First-principles data

Task: estimate the r2SCAN result for a Ga atom (neighbours O at 1.85, 1.87, 1.89, 1.97 and 2.12 Å; nearest metal Ga at 3.00 Å; 4.21 Å from the defect) at an O vacancy with one H 2.1 Å away (charge 0; as H on metal; the missing O was bonded to 2 Ga; the metals nearest to the vacant site are Ga at 1.2 Å, Ga at 2.2 Å, Ga at 3.2 Å, Ga at 3.5 Å and Ga at 3.5 Å) in amorphous Ga2O3 (remark: not checked against measurements; a learned potential made the glass; this method's Ga and In couplings were 30 to 70% too small in two measured radicals; the isotropic part lacks core polarization; this form is never the stable one in HSE06).
Answer: ⁶⁹Ga Fermi-contact hyperfine constant 24.0 MHz, ⁶⁹Ga hyperfine tensor eigenvalue closest to zero 22.7 MHz, intermediate-magnitude principal value of the ⁶⁹Ga hyperfine tensor 23.2 MHz and largest-magnitude principal value of the ⁶⁹Ga hyperfine tensor 26.2 MHz